Computed values

Experiment gives MgTe (P63mc) a band gap of 3.49 eV (β, wurtzite, direct). We ran DSH on wurtzite MgTe in P63mc and found that its theoretical largest energy gap near the Fermi level is 3.965 eV and its theoretical gap between the highest occupied and lowest unoccupied levels is 3.965 eV.
When substitutional germanium on the gallium site (next to 3 Pd, 2 Pt and 6 Ti) in hexagonal intermetallic Ti2PtPdGa2 in P-6m2 (on 1 of 12 sublattice sites) is calculated with hybrid DFT (HSE06), the density of states within about 0.4 eV of the Fermi energy is 0.464 states/eV per atom.
When a (1 0 0) slab of monoclinic intermetallic Zr3FeCu in C2/m (t_film = 11.8 Å) is calculated with DFT (r2SCAN), the electron work function is 2.8 eV.
We ran hybrid DFT (HSE06) on a (1 1 0) slab of tetragonal intermetallic Ba2SrCa in P4mm (t_film = 13.5 Å) and found that its electron work function is 2.5 eV.